Calculated properties

Calculations on free-standing α-Al2O3 in the corundum structure (R-3c, (0001) slab, thickness = 7 cation layers) (subsurface-doped with 1 Ga for Al per 78 Å² cell (second cation layer), 2×2, clean, cell for indices 4.8 × 4.8 × 13.0 Å) with r2SCAN on r2SCAN+rVV10 geometries (remark: the same calculation in r2SCAN+rVV10 missed its lab check) yield an E_seg(Ga) vs. slab center, negative means segregation is favored of 0.019 eV per Ga.